Na5NpO4 (C2/m, No. 12)
functional: DFT-r2SCAN
Np–O nearest-neighbor distance: 2.17 Å
Na–O nearest-neighbor distance: 2.31 Å

CaNb2F12 (C2, No. 5)
functional: r2SCAN+rVV10
band-gap shift per unit pressure: -63.4 meV/GPa
computed dE_g/d ln V: 1.12 eV
computed hydrostatic deformation potential of the lowest direct gap (dE/d ln V): 1.05 eV
bulk modulus: 17.7 GPa

Cs2NaPuBr6 (Fm-3m, No. 225)
functional: r2SCAN+rVV10
absolute local spin moment on Pu including SOC: 4.61 μ_B

MgCo2Ga (P4/mmm, No. 123)
functional: DFT-r2SCAN
net spin moment: 0.00 μB/atom

MgFe4B4 (P42/n, No. 86)
functional: DFT-r2SCAN
maximum spin moment within an atomic sphere: 1.61 μ_B
E(best non-AM order) − E(best AM order): -70 meV per magnetic atom

RbLi2YCl6 (R-3)
functional: r2SCAN+rVV10 shifted to the HSE06 gap
n(0): 1.61
ε_∞: 2.59
refractive index at 589 nm: 1.63
Δn(λ → ∞): 0.011
birefringence at 589 nm: 0.012
ν_d: 45

CaCoNi2Ga4 (R-3m, No. 166)
functional: DFT-r2SCAN
enthalpy of formation: -0.38 eV/atom

CuSbOS (Pbcm, No. 57)
functional: r2SCAN shifted to the HSE06 gap
refractive index n along [100] at λ = 589 nm: 3.08
refractive index along the b axis at 589 nm: 3.07
n (E ∥ c, λ = 589 nm): 3.50

V5W4 (P-3m1)
functional: DFT-r2SCAN
compression modulus: 246 GPa

BaSrAuBi (F-43m, No. 216)
functional: r2SCAN shifted to the HSE06 gap + SOC
n(0): 4.67
ε_∞: 21.8
refractive index at 589 nm: 3.33
direct optical absorption onset E_onset at 1 μm⁻¹: 0.81 eV
computed E_onset − E_g: 0.28 eV
direct optical absorption onset E_onset at 10 μm⁻¹: 0.97 eV

Ni3RhAs8 (P2/m, No. 10)
functional: DFT-r2SCAN
shear modulus G: 70.8 GPa
Young modulus: 180 GPa
Poisson ratio (ν): 0.27
calculated density: 7.31 g/cm^3
bulk modulus: 129 GPa
universal anisotropy factor A_U: 1.3

Ba2CaB2S6 (C2/m, No. 12)
functional: DFT-r2SCAN
B–S nearest-neighbor distance: 1.81 Å
Ca–S nearest-neighbor distance: 2.79 Å
Ba–S nearest-neighbor distance: 3.28 Å

KBiW2O8 (C2/c, No. 15)
functional: DFT-r2SCAN
distance to the convex hull: 0.0 meV/atom
crystal binding energy relative to isolated atoms: 5.67 eV/atom
calculated density: 7.46 g/cm^3
formation energy per atom including spin-orbit coupling: -2.135 eV/atom
observed: density 7.57 g/cm³ (single crystal)

Ba2Sc2O5 (C2/c)
functional: DFT-r2SCAN
Ba 5p electron count per atom (filled states): 5.9
centroid of the occupied Ba 5p PDOS (E_VBM = 0): -10.66 eV
Sc 3d electron count per atom (filled states): 1.4
centroid of the occupied Sc 3d PDOS (E_VBM = 0): -1.94 eV
O 2p electron count per atom (filled states): 5.1
centroid of the occupied O 2p PDOS (E_VBM = 0): -1.49 eV

Ti6MnSe2 (P-62m, No. 189)
functional: DFT-r2SCAN
site-resolved magnetic moment (Mn): 1.92 μ_B

TaNb2Te2Se4 (P3m1, No. 156)
functional: r2SCAN+rVV10
enthalpy of formation: -0.78 eV/atom